Calculated properties

Crystal, Symmetry, Method, Bulk modulus [GPa]
UAl3C3, P63/mmc, r²SCAN, 170
Cu2HgGeTeSe3, Cm, r2SCAN+rVV10, 63
La3CuGa10, Pmmm, r²SCAN, 77
CaScMg6, P-6m2, r²SCAN, 38
YMg4Zn, Pmma, r²SCAN, 47
Zr5C3N2, R-3m, r²SCAN, 243
Dy3ReO7, C2221, r²SCAN, 161
TaMnGe, P-62m, r²SCAN, 160
Mg2Ni3Sn2, R3m, r²SCAN, 106
BaMg2IrZn, P4/mmm, r²SCAN, 57
Nb2Te3, C2/m, r2SCAN+rVV10, 56
Sr2LaFe3O9, P-3m1, r2SCAN+U, 172